Computed values

O vacancy near the interface of an amorphous HfO2 layer on a WS2 monolayer, 3.2 Å from interface 1 in a-HfO2, coordinated by 3 Hf; HISS (remark: one site in one model; one charge is only metastable; the same calculation in HSE06 missed its lab check); thermodynamic charge transition level ε(+1/0) relative to the valence band maximum of monolayer WS2: 2.83 eV